First-principles data

According to r²SCAN, cubic Ta$_3$Al$_2$C (P4$_1$32) has a lattice constant a of 7.058 Å.
According to ωB97M-V//ωB97X-D3(BJ), the reaction CH$_2$ClI⁺(g) → CH$_2$I⁺(g) + Cl(g) (remark: not checked against measurements) has a dissociation energy at 0 K of 2.08 eV.
At the B3LYP-D4/C-PCM level, the first transition state in the aqueous cleavage of the Si-H bond of Si(BH3⁻)(SiH3)(OH)-H (a cluster model of silicon with boron) by OH⁻ (3 further explicit waters, etchant at 1 mol/L, associative path; at this point: Si-O forms) (remark: continuum solvation is poor at so high a charge) shows a Si-H distance (bond to the leaving group) of 1.496 Å, a magnitude of the imaginary frequency of 75 cm-1, a Si-O distance (forming bond) of 2.240 Å and an angle between the forming bond and the bond to the leaving group of 77 degrees.
At the HSE06 on r2SCAN geometries level, an O atom (neighbours Ga at 1.90 Å (which has 4 O), Ga at 1.98 Å (5 O), In at 2.20 Å (5 O), In at 2.23 Å (5 O); 2.24 Å from the defect) at an O vacancy (charge +2; the missing O was bonded to 3 In; nearest metals In at 1.9 Å, In at 2.3 Å, In at 2.3 Å, Ga at 3.0 Å and Ga at 3.5 Å) in amorphous InGaZnO$_4$ generated with a cooling rate of 3 K/ps (remark: such values missed their lab check; a learned potential made the glass) shows a quadrupole coupling C_Q of ¹⁷O of -2.16 MHz and a field-gradient asymmetry η of 0.28.
At the PBEsol ΔSCF on r2SCAN+rVV10 geometries level, a Hf atom (in C8H21HfN2; bonded to H and 2 N, and to 2 O of the surface) of the adsorbed product of the step O-Hf(NEt2)3* → O-HfH(NEt2)2* + EtN=CHMe (earlier: Hf(NEt2)4 binds at O-H and loses NEt2 as HNEt2) on (101) surface of α-cristobalite SiO$_2$ with a single-silanol density of 4.9 nm⁻² (at a coverage of 0.61/nm²) (remark: not checked against measurements; the product may have lower forms; less sure for a transition metal in a compound) shows a core-level Hf 4f7/2 binding-energy shift (relative to Hf bonded to 4 N in gaseous Hf(NEt2)4) of 0.81 eV.
At the r²SCAN level, interstitial Ag in β-Si3N4 (P63/m) (in its lowest form at each charge) (remark: not checked against measurements) shows a transition level above valence band (0/-1) of 3.97 eV, a pressure coefficient of the transition level's height above the valence band (0/-1) of 2 meV/GPa and a pressure coefficient of the transition level's depth below the conduction band (0/-1) of 12 meV/GPa.
At the HSE06 on r2SCAN geometries level, an O atom (bonded to 4 Zn; 2.45 Å from the defect) at an O vacancy holding two H (charge 0; as two H on metals; the missing O was bonded to 1 In and 3 Zn; nearest metals Zn at 2.0 Å, Zn at 2.1 Å, In at 2.4 Å, Zn at 2.6 Å and Zn at 2.6 Å) in a-In-Zn-O (cation ratio In:Zn = 1:5) (remark: such values missed their lab check; a learned potential made the glass) shows a quadrupole coupling C_Q of ¹⁷O of 2.29 MHz.
According to r2SCAN+rVV10, 180° domain wall on (010) in ferroelectric orthorhombic Pca2_1 Hf$_{0.5}$Zr$_{0.5}$O$_2$ with N substituted for O at the wall (with the tetragonal pattern reversed and the polar layers in register, which is locally Pbca, cations ordered in planes that alternate along c, at +1% biaxial strain across the polar axis, charge -1, defect at (0.25, 0.75, 0.25) of the non-polar parent's cell, 3-fold O site, one defect per 53 Å² of wall) has a shortest bond of N (at its best place at the wall) of 2.02 Å, a Bader charge of N (at its best place at the wall) of -1.69 e, a shortest bond of N (in its preferred domain) of 2.01 Å and a Bader charge of N (in its preferred domain) of -1.69 e.
According to r2SCAN+rVV10, the band of the bend of CH bonded to two C and Ru (mixed with the bend of NH bonded to C and Ru; C-C stretch of CH bonded to two C and Ru; the 7th highest in wavenumber of 7 such; 5 modes per cell) at the reacting site after the step aniline → NHPh* + H* (aniline dissociates at a bond to H) on uncovered (0001) face of ruthenium (A$_{cell}$ = 1.0 nm²) (remark: such values missed their lab check in r2SCAN+rVV10; the product may have lower forms) has a harmonic wavenumber of the band's lowest mode of 746 cm-1 and a harmonic wavenumber of the band's highest mode of 810 cm-1.
According to r2SCAN+rVV10//rev-vdW-DF2, the reaction Ir(EtCp)(cod)(g) + AlH(CH3)2(g) → IrAl(s) + 17/7 cyclo[C(CCH2)CHCHCHCH](g) + 47/7 H2(g) (cod: 1,5-cyclooctadiene) (remark: this method missed its lab check, putting depositions too far uphill) has an electronic reaction energy of 6.44 eV, a reaction free energy with each gas at 1 bar (200 °C) of 0.53 eV, a reaction free energy with each gas at 1 bar (300 °C) of -0.43 eV and a reaction free energy with each gas at 1 bar (400 °C) of -1.40 eV.
According to r2SCAN+rVV10, SF$_4$/H/Si$_{0.5}$Ge$_{0.5}$(100)-(2×1) with 1 ML H, i.e. one H per surface dimer atom (non-dissociative adsorption, θ = 0.82 nm⁻²) (remark: one random arrangement of the alloy; at best metastable, as a reacted form is lower in r2SCAN+rVV10) has a net Bader charge on the adsorbate of -0.07 e and a vacuum level shift on adsorption of 0.16 eV.
According to ωB97M-V//ωB97X-D3(BJ), the gas-phase dissociation SiMeI3 → SiI3 + CH3 (remark: not checked against measurements) has a bond dissociation energy at 0 K of 3.70 eV.
According to LAK on r2SCAN geometries, an O atom (bonded to 4 In; 2.67 Å from the defect) at an O vacancy holding two H (charge +2; as one H on metal and a hydroxyl; the missing O was bonded to 4 In; nearest metals In at 2.0 Å, In at 2.1 Å, In at 2.4 Å, In at 2.6 Å and In at 3.5 Å) in a-In-Zn-O (cation ratio In:Zn = 1:1) (remark: such values missed their lab check; a learned potential made the glass) has a quadrupole coupling C_Q of ¹⁷O of 1.99 MHz.
At the HSE06 on r2SCAN geometries level, an O atom (bonded to 2 In and 2 Zn; 3.53 Å from the defect) at an O vacancy (charge 0; the missing O was bonded to 3 In and 1 Ga; nearest metals Ga at 1.6 Å, In at 1.9 Å, In at 2.4 Å, In at 2.4 Å and Ga at 3.5 Å) in amorphous In-Ga-Zn-O (In:Ga:Zn = 2:1:2) (remark: such values missed their lab check; a learned potential made the glass) shows a quadrupole coupling C_Q of ¹⁷O of 2.28 MHz.
At the PBEsol level, La,Si-codoped polar orthorhombic (Pca2_1) Hf$_{0.5}$Zr$_{0.5}$O$_2$ with La on 12.5% and Si on 6.25% of the cation sites and compensating vacancies on 3.12% of the O sites (σ = 0, single SQS configuration, Hf$_{13}$Zr$_{13}$La$_4$Si$_2$O$_{62}$) shows a mean static permittivity (at fixed strain) of 27.0, a static permittivity along the long axis a (at fixed strain) of 26.5, a static permittivity along b (at fixed strain) of 25.5 and a static permittivity along the polar axis c (at fixed strain) of 28.8.
According to PBEsol, the band of the Ge-H stretch of GeH bonded to three Si (one mode per cell) at the reacting site after the step Cl* + H* → HCl(g) (with one atom from each of two neighbouring top atoms that aren't dimerised (SiH-Cl and GeH-H); each site atom also has an outer H) on (2×1) Si(001) with H termination everywhere else (A$_{cell}$ = 2.4 nm²) (remark: the product may have lower forms) has a harmonic wavenumber of 2014 cm-1.
At the PBEsol level, atomic O_ads on the (111) face of cubic Cu (Fm$\bar{3}$m) (O adsorbed in a threefold fcc hollow at the close-packed B step (triangular microfacet), coordinated to 2 edge and 1 terrace Cu, one adsorbate every 7.6 Å along the step, unreconstructed stepped (332) with 11.7 Å wide terraces) shows a height above the unrelaxed step edge of 1.04 Å, an offset from the unrelaxed step edge towards the lower terrace of -0.64 Å and a shortest O-Cu distance of 1.86 Å.
According to harmonic transition-state theory on rev-vdW-DF2, the elementary step RuH$_2$(PF$_3$)$_2$* + * → RuH$_2$(PF$_3$)* + PF$_3$* on Al-terminated RuAl(100) (remark: this method missed its lab check on barriers) has a log10 of the forward rate constant in s⁻¹ (200 °C) of -4.0, a log10 of the forward rate constant in s⁻¹ (300 °C) of -0.8 and a log10 of the forward rate constant in s⁻¹ (400 °C) of 1.5.
At the RPBE on r2SCAN geometries level, slip by 1/6[11-2] on (111) in Cu3Au (Pm-3m) (between atomic planes 2.22 Å apart, under 3% tensile strain along the plane's normal, counting the work against that constant stress) (remark: not checked against measurements) shows a unstable stacking fault energy (relaxed only along the normal) of 105 mJ/m² and a fault energy after the whole slip (relaxed only along the normal) of 90.9 mJ/m².
At the r2SCAN on r2SCAN+rVV10 geometries level, a C atom (in C3H7Cl2Si; bonded to 3 H and C) of reacted Si(nPr)Cl3 (split into C3H7Cl2Si (on Hf and O) and Cl (on Hf)) on hydroxylated m-HfO$_2$($\bar{1}$11) with terminal and bridging OH coverages of 2.3 and 2.3 nm⁻² (at a coverage of 0.76/nm²) (remark: other products may be lower) shows a Bader charge of C (ground state) of 0.03 e, a Bader charge of C (with the core hole, counting its charge) of -1.11 e and an adsorbate's gain of Bader electrons with the core hole (which overstates the charge transfer) of 0.11.
At the rev-vdW-DF2 level, subsurface interstitial C under the W(110) surface (1.8 C atoms/nm², most stable site up to 2.15 Å deep) shows a vibrational frequency of C in the fixed host (lowest of three modes) of 518 cm⁻¹, a vibrational frequency of C in the fixed host (middle of three modes) of 548 cm⁻¹ and a vibrational frequency of C in the fixed host (highest of three modes) of 872 cm⁻¹.
At the PBEsol level, orthorhombic Ru$_3$Al$_2$B$_2$ (Cmmm) (r2SCAN-relaxed structure, c < a < b) shows a mean Fermi velocity of 4.53 ×10⁵ m/s.
According to scalar-relativistic ωB97M-V, an isolated pair of neutral Cl and Sb atoms (lowest electronic state found, classical scattering by the repulsive part of the potential, by centre-of-mass energy) (remark: not checked against measurements) has a momentum-transfer cross section (at 100 eV) of 4.49 Å², a momentum-transfer cross section (at 300 eV) of 2.65 Å², a momentum-transfer cross section (at 1000 eV) of 1.37 Å² and a momentum-transfer cross section (at 3000 eV) of 0.660 Å².
According to rev-vdW-DF2, the molybdenum (110) surface with adsorbed AlF (lateral cell area: 1.12 nm²) (remark: not checked against measurements) has a mean adsorption energy per adsorbate (negative if bound) (0.9 per nm²) of -2.54 eV, a mean adsorption energy per adsorbate (negative if bound) (7.1 per nm²) of -2.95 eV, a mean adsorption energy per adsorbate (negative if bound) (10.7 per nm²) of -2.97 eV and a mean adsorption energy per adsorbate (negative if bound) (14.3 per nm²) of -2.73 eV.